First-principles data

Task: estimate the HSE06 on r2SCAN geometries result for an H atom (neighbours Zn at 1.60 Å (which has 3 O), In at 1.90 Å (5 O); nearest O at 2.59 and 2.61 Å) at an O vacancy holding two H (charge 0; as two H on metals; the missing O was bonded to 3 In and 1 Zn; nearest metals Zn at 1.9 Å, In at 2.2 Å, In at 2.2 Å, In at 2.3 Å and Zn at 3.0 Å) in InGaZnO4 (amorphous) (remark: such values missed their lab check, which had only other elements; a learned potential made the glass).
Answer: quadrupole coupling C_Q of ²H 0.075 MHz and field-gradient asymmetry η 0.31